Simulation summary

r2SCAN meta-GGA run on Co2Pd (P-3m1, No. 164) finished: N_3d(EF) of Co in states/(eV·Co atom) = 0.78, N_4d(EF) of Pd in states/(eV·Pd atom) = 0.52
r2SCAN meta-GGA run on Sc5Ga2Sn (I4/mcm) finished: N_3d(EF) of Sc in states/(eV·Sc atom) = 0.87, N_4s(EF) of Ga in states/(eV·Ga atom) = 0.014, N_4p(EF) of Ga in states/(eV·Ga atom) = 0.18, N_5s(EF) of Sn in states/(eV·Sn atom) = 0.003, N_5p(EF) of Sn in states/(eV·Sn atom) = 0.046
r2SCAN meta-GGA run on CaIrZn2 (Cmcm, No. 63) finished: N_3d(EF) of Ca in states/(eV·Ca atom) = 0.35, N_5d(EF) of Ir in states/(eV·Ir atom) = 0.51, N_3d(EF) of Zn in states/(eV·Zn atom) = 0.012
r2SCAN meta-GGA run on Sc2MgAl (Fm-3m, No. 225) finished: N_3d(EF) of Sc in states/(eV·Sc atom) = 1.00, N_3p(EF) of Al in states/(eV·Al atom) = 0.059
r2SCAN meta-GGA run on VRhPtZn (P4mm, No. 99) finished: N_3d(EF) of V in states/(eV·V atom) = 0.79, N_4d(EF) of Rh in states/(eV·Rh atom) = 0.30, N_5d(EF) of Pt in states/(eV·Pt atom) = 0.24, N_3d(EF) of Zn in states/(eV·Zn atom) = 0.009
r2SCAN meta-GGA run on PdAu8Al6 (R-3) finished: N_4d(EF) of Pd in states/(eV·Pd atom) = 0.24, N_5d(EF) of Au in states/(eV·Au atom) = 0.099, N_3p(EF) of Al in states/(eV·Al atom) = 0.36
r2SCAN meta-GGA run on La2Ni4Ge3Sb (P-4m2, No. 115) finished: N_5d(EF) of La in states/(eV·La atom) = 0.67, N_4f(EF) of La in states/(eV·La atom) = 0.093, N_3d(EF) of Ni in states/(eV·Ni atom) = 0.60, N_4s(EF) of Ge in states/(eV·Ge atom) = 0.046, N_4p(EF) of Ge in states/(eV·Ge atom) = 0.40, N_5s(EF) of Sb in states/(eV·Sb atom) = 0.047
r2SCAN meta-GGA run on NbRe (Pm-3m, No. 221) finished: N_4d(EF) of Nb in states/(eV·Nb atom) = 0.15, N_5d(EF) of Re in states/(eV·Re atom) = 0.18
r2SCAN+rVV10 run on Cs2BeI5 (Cm, No. 8) finished: N_5p(EF) of I in states/(eV·I atom) = 0.11
r2SCAN+rVV10 run on CaLa2SnO (P4/mmm, No. 123) finished: N_3d(EF) of Ca in states/(eV·Ca atom) = 0.49, N_5d(EF) of La in states/(eV·La atom) = 1.16, N_4f(EF) of La in states/(eV·La atom) = 0.17, N_5s(EF) of Sn in states/(eV·Sn atom) = 0.015, N_5p(EF) of Sn in states/(eV·Sn atom) = 0.20, N_2p(EF) of O in states/(eV·O atom) = 0.081
r2SCAN meta-GGA run on Sc8Ru2Pt (Imm2) finished: N_3d(EF) of Sc in states/(eV·Sc atom) = 1.02, N_4d(EF) of Ru in states/(eV·Ru atom) = 0.24, N_5d(EF) of Pt in states/(eV·Pt atom) = 0.19
r2SCAN+rVV10 run on AgBiSn2Te4 (P2/m, No. 10) finished: N_5p(EF) of Te in states/(eV·Te atom) = 0.086
r2SCAN meta-GGA run on Y2MnFe2 (Pmmn, No. 59) finished: N_4d(EF) of Y in states/(eV·Y atom) = 0.51, N_3d(EF) of Mn in states/(eV·Mn atom) = 0.43, N_3d(EF) of Fe in states/(eV·Fe atom) = 0.74
r2SCAN meta-GGA run on HfTiNbRh (P4mm) finished: N_5d(EF) of Hf in states/(eV·Hf atom) = 0.84, N_3d(EF) of Ti in states/(eV·Ti atom) = 1.16, N_4d(EF) of Nb in states/(eV·Nb atom) = 1.07, N_4d(EF) of Rh in states/(eV·Rh atom) = 0.55
r2SCAN meta-GGA run on TaCoZn (Cmcm, No. 63) finished: N_5d(EF) of Ta in states/(eV·Ta atom) = 0.72, N_3d(EF) of Co in states/(eV·Co atom) = 0.63, N_3d(EF) of Zn in states/(eV·Zn atom) = 0.015
r2SCAN meta-GGA run on BaPd5P3 (Cmcm, No. 63) finished: N_5d(EF) of Ba in states/(eV·Ba atom) = 0.27, N_4d(EF) of Pd in states/(eV·Pd atom) = 0.32, N_3p(EF) of P in states/(eV·P atom) = 0.47
r2SCAN meta-GGA run on Ca3MnNi8 (R3m, No. 160) finished: N_3d(EF) of Ca in states/(eV·Ca atom) = 0.21, N_3d(EF) of Mn in states/(eV·Mn atom) = 0.18, N_3d(EF) of Ni in states/(eV·Ni atom) = 0.68
r2SCAN meta-GGA run on ZrCoGa (P-62m) finished: N_4d(EF) of Zr in states/(eV·Zr atom) = 0.63, N_3d(EF) of Co in states/(eV·Co atom) = 0.61, N_4s(EF) of Ga in states/(eV·Ga atom) = 0.014, N_4p(EF) of Ga in states/(eV·Ga atom) = 0.40
r2SCAN+rVV10 run on Ba6NiPt2 (C2/m, No. 12) finished: N_5d(EF) of Ba in states/(eV·Ba atom) = 0.45, N_3d(EF) of Ni in states/(eV·Ni atom) = 0.075, N_5d(EF) of Pt in states/(eV·Pt atom) = 0.028
r2SCAN+rVV10 run on Au2SnBi (R3m, No. 160) finished: N_5d(EF) of Au in states/(eV·Au atom) = 0.10, N_5s(EF) of Sn in states/(eV·Sn atom) = 0.074, N_5p(EF) of Sn in states/(eV·Sn atom) = 0.66, N_6s(EF) of Bi in states/(eV·Bi atom) = 0.034, N_6p(EF) of Bi in states/(eV·Bi atom) = 0.48
r2SCAN meta-GGA run on Nb2Pd9Cu (P4/mmm, No. 123) finished: N_4d(EF) of Nb in states/(eV·Nb atom) = 0.54, N_4d(EF) of Pd in states/(eV·Pd atom) = 0.14, N_3d(EF) of Cu in states/(eV·Cu atom) = 0.40
r2SCAN meta-GGA run on Ir2CoGa (Fm-3m, No. 225) finished: N_5d(EF) of Ir in states/(eV·Ir atom) = 0.55, N_3d(EF) of Co in states/(eV·Co atom) = 2.97, N_4s(EF) of Ga in states/(eV·Ga atom) = 0.041, N_4p(EF) of Ga in states/(eV·Ga atom) = 0.099
r2SCAN meta-GGA run on CaFe4B4 (P42/n, No. 86) finished: N_3d(EF) of Ca in states/(eV·Ca atom) = 0.063, N_3d(EF) of Fe in states/(eV·Fe atom) = 0.26, N_2p(EF) of B in states/(eV·B atom) = 0.046
r2SCAN meta-GGA run on L12 Cu3Zn finished: N_3d(EF) of Cu in states/(eV·Cu atom) = 0.094, N_3d(EF) of Zn in states/(eV·Zn atom) = 0.006